First-principles data

Crystal; Space group; System; Theory; Remark; Result
monoclinic C8H16Au2N8Zn; C2/m, no. 12; -; r²SCAN and r²SCAN+rVV10; -; "electronic dielectric constant 3.28; ε_0 − ε_∞ 2.19; refractive index 1.81; double refraction 0.285; sub-bandgap reflectance 0.083; electronic contribution to the polarizability 36.9 Å³ per formula unit"
orthorhombic Ba4TeSe3; Pmmm, no. 47; -; r²SCAN + spin-orbit coupling; -; intrinsic electrical conductivity divided by the relaxation time at 900 K 4.2e-05 ×10¹⁸ per Ω m s
orthorhombic MgFeScO4; Imma, no. 74; calculated at 300 K; r²SCAN+U; -; "single-grain lattice thermal conductivity κ_l (a axis, 100 nm grain) 11 W/m-K; lattice thermal conductivity κ_L of an individual 100 nm crystallite along the b axis 13 W/m-K; lattice thermal conductivity along the c axis within a single 100 nm grain 11 W/m-K"
RhSeF; P3m1; holes; HSE06 + spin-orbit coupling; -; "S at carrier concentration 1e+18 cm⁻³ and T = 300 K 484 μV/K; S at carrier concentration 1e+19 cm⁻³ and T = 300 K 289 μV/K; S at carrier concentration 1e+20 cm⁻³ and T = 300 K 117 μV/K; S at carrier concentration 1e+21 cm⁻³ and T = 300 K 32 μV/K"
tetragonal RbSr2Nb3O10; P4/mmm, no. 123; holes; HSE06 + spin-orbit coupling; -; "S at carrier concentration 1e+18 cm⁻³ and T = 600 K 807 μV/K; S at carrier concentration 1e+19 cm⁻³ and T = 600 K 608 μV/K; S at carrier concentration 1e+20 cm⁻³ and T = 600 K 410 μV/K; S at carrier concentration 1e+21 cm⁻³ and T = 600 K 208 μV/K"
cubic AsTe; Fm-3m, no. 225; As 3d core level, reference: arsenic, in space group 166; DFT-r2SCAN; -; "E_B referred to the Fermi level 40.80 eV; core-level shift -0.90 eV; initial-state component of the XPS chemical shift -0.31 eV; final-state relaxation component of ΔBE -0.59 eV"
perovskite sodium antimonate; -; calculated at 300 K; DFT-r2SCAN; -; "median phonon MFP for thermal transport 28 nm; median v_g of heat-carrying phonons 3.6 km s⁻¹; median phonon scattering time for heat-carrying modes 7.7 ps"
hexagonal CoMn3O8; P63mc, no. 186; calculated at 300 K; r²SCAN+U; -; "lattice thermal conductivity (κ_l) along [100] 33 W/m-K; κ_ph ∥ b 33 W/m-K; phonon thermal conductivity parallel to c 30 W/m-K"
triclinic Ag2VO2(AsO4); P-1, no. 2; -; DFT-r2SCAN; -; "centroid of the Ag-projected phonon DOS 77 1/cm; centroid of the V-projected phonon DOS 355 1/cm; centroid of the As-projected phonon DOS 324 1/cm; centroid of the O-projected phonon DOS 445 1/cm"
monoclinic Ti2GeSi; P21/m, no. 11; calculated at 600 K; DFT-r2SCAN; -; "median phonon MFP for thermal transport 17 nm; median v_g of heat-carrying phonons 3.3 km s⁻¹; median phonon scattering time for heat-carrying modes 5.0 ps"
monoclinic Cu2CdGeTe2S2; C2, no. 5; -; DFT-r2SCAN; -; "C44 34.5 GPa; C55 22.9 GPa; C66 36.9 GPa; C15 -10.5 GPa; C25 1.6 GPa; C35 7.7 GPa"
tetragonal LuCu2Si2; I4/mmm, no. 139; -; DFT-r2SCAN; -; "Lu root mean square displacement (1D RMSD) at 0 K 0.032 Å; Cu root mean square displacement (1D RMSD) at 0 K 0.043 Å; Si root mean square displacement (1D RMSD) at 0 K 0.046 Å"
rhombohedral BaSrNF; R3m, no. 160; -; DFT-r2SCAN; -; "average on-site force constant of Ba 100 N/m; average on-site force constant of Sr 101 N/m; average on-site force constant of N 91 N/m; average on-site force constant of F 30 N/m"
BaNi2(AsO4)2; R-3; -; r²SCAN+U; -; "phonon free energy at 50 K 70 meV per atom; phonon free energy at 100 K 68 meV per atom; phonon free energy at 200 K 58 meV per atom; phonon free energy at 298 K 41 meV per atom; phonon free energy at 600 K -47 meV per atom; phonon free energy at 1000 K -219 meV per atom"
monoclinic AgGa5Se8; C2, no. 5; -; DFT-r2SCAN; -; "centroid of the Ag-projected phonon DOS 85 1/cm; centroid of the Ga-projected phonon DOS 171 1/cm; centroid of the Se-projected phonon DOS 151 1/cm"
BaAg2SnSe2S2; C2; -; r²SCAN+rVV10; -; "centroid of the Ag-projected phonon DOS 74 1/cm; centroid of the Ba-projected phonon DOS 77 1/cm; centroid of the Sn-projected phonon DOS 146 1/cm; centroid of the Se-projected phonon DOS 134 1/cm; centroid of the S-projected phonon DOS 221 1/cm"
tetragonal Rb2LaReN4; I-4, no. 82; -; DFT-r2SCAN; has imaginary modes; "most negative vibrational frequency of the lattice -70 1/cm; phonon cutoff frequency 973 1/cm"
skutterudite LaFe4As12; -; -; DFT-r2SCAN; -; enthalpy of formation -0.33 eV atom⁻¹
double perovskite Ba2CoMoO6; -; calculated at 300 K; r²SCAN+U; -; "frequency below which phonons contribute 50% of κ_L 73 1/cm; frequency below which phonons contribute 90% of κ_L 232 1/cm"
kyanite-type Al2GeO5; -; -; DFT-r2SCAN; -; mean LO phonon frequency ω_LO 95 meV
L12 PdCu3; Pm-3m, no. 221; calculated at 600 K; DFT-r2SCAN; -; "frequency below which phonons contribute 50% of κ_L 95 1/cm; frequency below which phonons contribute 90% of κ_L 170 1/cm"
orthorhombic strontium niobium oxynitride (SrNbO2N); Ima2, no. 46; -; DFT-r2SCAN; has imaginary modes; "electronic dielectric constant 5.91; refractive index 2.43; double refraction 0.163; sub-bandgap reflectance 0.174; electronic contribution to the polarizability 9.96 Å³ per formula unit; highest polar LO phonon frequency 991 1/cm"
Ca3P4; Fdd2; holes; HSE06 + spin-orbit coupling; -; "S at carrier concentration 1e+18 cm⁻³ and T = 900 K 753 μV/K; S at carrier concentration 1e+19 cm⁻³ and T = 900 K 562 μV/K; S at carrier concentration 1e+20 cm⁻³ and T = 900 K 364 μV/K; S at carrier concentration 1e+21 cm⁻³ and T = 900 K 170 μV/K"
cubic BaAuGa; P213, no. 198; -; DFT-r2SCAN; -; "pressure coefficient of the highest-frequency mode 7.6 cm-1/GPa; Grüneisen constant of the highest-frequency vibration 1.97; smallest Gruneisen parameter of phonon modes at 50 cm-1 and above 0.6; K 52 GPa"